Within EAM (force field), Pt₄Au in C2/m is found to have a volume of 16 Å³/atom.

Within OFR2, Ti-site Bi (3-fold site) in Ti₂Mo₂S₇Te in P3m1 (1 in 8) (remark: doubtful: it includes the strain energy of another functional's geometry) is found to have a substitution energy of 4.3 eV.

Within DFT-PBEsol, a neutral Sb-on-Ga antisite (next to 3 As and 3 Sb) in In₄Ga₃As₂Sb₅ in P1 (28-atom cell) is found to have a mean outward shift of the defect site's first shell of neighbours of 0.129 Å and a largest shift of a host atom of 0.231 Å.

Ge-site Zn in D03 Fe₃Ge (1 in 8) was studied in DFT-r2SCAN, where its density of states within about 0.4 eV of the Fermi level equals 0.780 states/eV per atom, its spin polarisation near the Fermi level equals -52.70 %, its net spin moment of the cell equals 58.2 μB and its largest spin moment on one atom equals 2.697 μB.

A neutral native Se interstitial in Y₆GeP₂Se₃ in P1̄ (36-atom cell) was studied in BEEF-vdW, where its density of states within about 0.4 eV of the Fermi level equals 0.302 states/eV per atom.

Within DFT-HSE06, a (001) film of LaRuIn₄ (about 15 Å thick (on the ordered crystal's own axes), with Al for the outermost In) is found to have a work function of 3.3 eV.

Within WC, CaMgZn₂Se₄ in Amm2 (remark: doubtful) is found to have a hole mass (harmonic mean over directions) of 1.686 m_e.

Experiment gives NbSi2 (P6222) a work function of 4.2 eV. Within DFT (LDA), the (11-20) surface of C40 NbSi2 in P6422 (4.0 Å film) is found to have a work function of 4.4 eV.